With r²SCAN+rVV10, without spin-orbit coupling, over all directions, we obtain for ZrSnSi2Se6 (P-31c) a CBM effective mass of 2.50 m0.

Calculations on CdHfN₂ (R-3m) with r²SCAN yield a B_0 of 194 GPa.

With r²SCAN, we obtain for InHf₂O₄N (Cmcm) a mean atomic volume of 14.1 Å³ per atom.

Calculations on ZnB₂Se₄ (I-4) with r²SCAN yield a density of 5.11 g cm⁻³, an energy above the convex hull of competing phases of 55 meV per atom and a cohesive energy of the solid of 3.76 eV per atom.